Computed values

HSE06+D3 run on OsO2 (space group P42/mnm) finished: spin magnetic moment μS on the osmium atom = 0.86 μB
optB88-vdW run on RbOs2O6 beta-pyrochlore finished: spin magnetic moment μS on the osmium atom = 0.00 μB